r2SCAN with HSE06 band edges predicts that a vacancy on the P sublattice in triclinic FeSi4P4 in #1 (1a position (0.76, 0.64, 0.56), optimal growth conditions for forming this defect) (remark: further charges may be stable) has a formation energy with Fermi level at valence band top (charge +1) of 1.67 eV, a formation energy with Fermi level at valence band top (charge 0) of 2.96 eV, a formation energy with Fermi level at valence band top (charge -1) of 4.41 eV, a formation energy with Fermi level at valence band top (charge -2) of 6.14 eV and a formation energy with Fermi level at valence band top (charge -3) of 8.16 eV.